At the DFT-r2SCAN level, substitutional zirconium on the hafnium site in HfTaC₂ in R3̄m (1 in 7) shows a lattice constant a of 3.211 Å, a lattice constant c of 15.81 Å, a mean distance from the doped site to its 6 nearest neighbours of 2.319 Å and a change in volume per atom of 0.360 %.

At the DFT-r2SCAN level, substitutional gold on the lead site in beta-PbO₂ (1 in 8) shows a lattice constant a of 4.975 Å, a lattice constant c of 3.379 Å, a mean distance from the doped site to its 6 nearest neighbours of 2.053 Å and a change in volume per atom of -1.161 %.

According to DFT-r2SCAN, substitutional molybdenum on the indium site in wurtzite InN (1 in 18) has a lattice constant a of 3.548 Å, a lattice constant c of 5.732 Å, a mean distance from the doped site to its 4 nearest neighbours of 2.004 Å and a change in volume per atom of -0.104 %.

At the DFT-r2SCAN level, substitutional vanadium in BC8 Si (1 in 64) shows a lattice constant a of 6.639 Å, a mean distance from the doped site to its 4 nearest neighbours of 2.481 Å and a change in volume per atom of -0.325 %.

According to DFT-r2SCAN, substitutional carbon on the nitrogen site (site 2 of 4) in ZrTi₂N₃ in P3̄m1 (1 in 24) has a lattice constant a of 3.084 Å, a lattice constant c of 15.12 Å, a mean distance from the doped site to its 6 nearest neighbours of 2.127 Å and a change in volume per atom of 0.294 %.

At the DFT-HSE06 level, Sr₉Sn₃O₂ in P3̄m1 shows a lattice constant a of 7.392 Å and a lattice constant c of 9.060 Å.

According to DFT-PBEsol, Cd substituting for Ag (next to 6 Ag and 6 Cu) in NiAg2Cu5 in R3m (25% Cd) has a lattice constant a of 2.650 Å, a lattice constant c of 50.67 Å, a mean distance from the doped site to its 12 nearest neighbours of 2.732 Å and a change in volume per atom of 1.321 %.

At the DFT-r2SCAN level, P substituting for S (next to 1 Hf and 2 V) in a sheet of Hf2VS4Te2 (1 in 12) shows a lattice constant a of 3.563 Å, a lattice constant b of 19.28 Å, a height between the outermost atoms of 3.729 Å, a mean distance from the doped site to its 3 nearest neighbours of 2.411 Å and a change in area per atom of -0.533 %.